bismuth vanadate (C2, no. 5), (100) facet, 12.6 Å slab / HSE / calculated direct gap Eg,dir 4.355 eV
Al2InAs3 (Pmn2_1, no. 31), (100) facet, 6.2 Å slab / MS0 / calculated direct gap Eg,dir 0.947 eV
Ga6PAs5 (C2, no. 5), (100) facet, 17.9 Å slab / r²SCAN / calculated direct gap Eg,dir 1.195 eV
MgSiPAs (Cc, no. 9) / GGA-PBEsol / calculated direct gap Eg,dir 1.073 eV
Mo2W3S6Se4 (Cm, no. 8), atomically thin sheet, 1-layer slab / HSE06+D3(BJ) / calculated direct gap Eg,dir 2.122 eV
RbKC2 (Pnma), (010) surface, 8.6 Å film / HSE / calculated direct gap Eg,dir 3.591 eV
ferroelectric orthorhombic hafnium oxide, (110) facet, 10.9 Å slab / HSE / calculated direct gap Eg,dir 5.305 eV [experimental value: bulk HfO2 (phase not stated): smallest direct gap = 5.9 eV]
TlHCl2 (P2_1/m, no. 11) / HSE / calculated direct gap Eg,dir 4.406 eV
Cd3MgSSe3 (Cm, no. 8) / HSE / calculated direct gap Eg,dir 2.013 eV / hole eff. mass (directional harmonic avg.) 0.404 m0
TaSe2H (R3m), sheet, 2 layers / HSE12s / calculated direct gap Eg,dir 3.000 eV
Al5PAsSb3 (R3m), (11-20) surface, 8.4 Å film / HSE12 / calculated direct gap Eg,dir 1.980 eV
Sb2OSSe (C2/m, no. 12), atomically thin sheet, 1-layer slab / r2SCAN+D3(BJ)-ATM / calculated direct gap Eg,dir 2.135 eV